Q: What does GAM give for Cs2UBr6 (cesium uranium bromide) [Fm-3m]?
A: The calculated maximum bandgap in the neighbourhood of the Fermi energy is 1.358 eV and the calculated energy gap between occupied and unoccupied states is 0.000 eV.

Task: estimate the DFT (LDA) result for Sc3RuCoAlGa3 [P-6].
Answer: average DOS within approximately ±0.4 eV of the Fermi level 0.596 states/eV per atom

Task: estimate the MACE-MPA-0 (machine-learned potential) result for a (101) slab of FeSi2 (iron silicide) [P4/mmm] (4.8-Å-thick slab) (remark: doubtful).
Answer: surface energy σ 1.46 J/m^2

Q: What does DFT-PBEsol give for Y3RuNi2 [P4/mmm]?
A: The B_0 is 102 GPa.

Q: What does TM give for Ge2BiGaTe5 [R3m]?
A: The average DOS within approximately ±0.4 eV of the Fermi level is 0.339 states/eV per atom.

Task: estimate the DFT-PBEsol result for a (11-20) slab of La2GaTe (lanthanum gallium telluride) [R-3m] (8.6-Å-thick slab).
Answer: average DOS within approximately ±0.2 eV of the Fermi level 0.807 states/eV per atom

Q: What does rVV10 give for HfSnTe2 (hafnium tin telluride) [P4mm] (remark: doubtful: the cell and its end members may not have kept one structure)?
A: The excess enthalpy over a mechanical mixture of P4/nmm HfTe and P4/nmm SnTe is 245.5 meV per atom.

Task: estimate the DFT (LDA) result for a neutral Ca vacancy in CaTiF6 (calcium titanium fluoride) [R-3] (calculated in a cell of 32 atoms).
Answer: total magnetic moment per cell 2 μB and highest spin magnetic moment among all atomic sites 0.160 μB

Task: estimate the DFT (LDA) result for a Co-for-Ni substitution in SrCuNiP2 (strontium copper nickel phosphide) [I-4m2] (1 of 5 replaced).
Answer: average DOS within approximately ±0.4 eV of the Fermi level 0.395 states/eV per atom

Q: What does BEEF-vdW give for a (010) slab of In2ZrF6 (indium zirconium fluoride) [C2/m] (7.7-Å-thick slab)?
A: The ionisation energy is 7.06 eV.

Q: What does WC give for a (100) slab of RbK2OsO4 (rubidium potassium osmium oxide) [I-4m2] (12.7-Å-thick slab)?
A: The total magnetic moment per atom is 0.12 μB/atom.

Q: What does AM05 give for the (010) surface of CsMgTlTe2 [C2/m] (9.4 Å film)?
A: The ionisation energy is 4.02 eV.